DFT results

MgLaRhSi2(100) surface [I-4m2], film 10.3 angstroms in thickness by HISS => calculated band-gap energy 0.0 eV
Mg3Zr4(0001) surface [P63/m], film 9.9 angstroms in thickness by HSE03 => calculated band-gap energy 0.0 eV